Simulation summary

We ran r²SCAN on a S(C)-H(i) pair in cubic diamond (carbon) (charge +1) (remark: such values missed their lab check) and found that its initial-state C 1s core-level binding-energy shift relative to the perfect crystal, averaged over 3 atoms 1.7 Å from the defect center is 1.21 eV, its initial-state C 1s core-level binding-energy shift relative to the perfect crystal, averaged over 3 atoms 2.0 Å from the defect center is 1.14 eV, its initial-state C 1s core-level binding-energy shift relative to the perfect crystal, averaged over 3 atoms 2.3 Å from the defect center is 0.96 eV, its initial-state C 1s core-level shift ΔEB with respect to the perfect crystal for the atom at 2.4 Å from the defect centre is 0.79 eV and its initial-state C 1s core-level binding-energy shift relative to the perfect crystal, averaged over 4 atoms 2.7 Å from the defect center is 1.02 eV. We ran DD-PBE0 on HSE06 geometries on Fe(Zr) in m-zirconium(IV) oxide (charge +1, spin 5/2, about C1 symmetry, nucleus: Zr with 7 O at 2.04 to 2.29 Å, 3.15 Å from the atom with the most spin) (remark: not checked against measurements) and found that its ⁹¹Zr nuclear quadrupole coupling constant (NQCC) is -22.5 MHz. We ran rev-vdW-DF2 on SiH3F(a) → SiH2F(a) + H(a) on the Ru(0001) facet (remark: this method missed its lab check; it probably has a faster way to split; no saddle, as the path falls straight to the products; a reactant or product has no intact minimum; further bonds break past the saddle) and found that its energy of the highest point on the proposed path relative to the gas-phase reactant is -3.06 eV. We ran ωB97M-V//ωB97X-D3(BJ) on the gas-phase dissociation PtOBr2⁻ → PtBr2⁻ + O (remark: not checked against measurements) and found that its E_diss at 0 K is 2.61 eV.